| Compound | Space group | Method | Formation energy from the elements [eV/atom] |
|---|---|---|---|
| SrMg2Y | Fm-3m | PET-OMat-S (machine-learned potential) | 0.0 |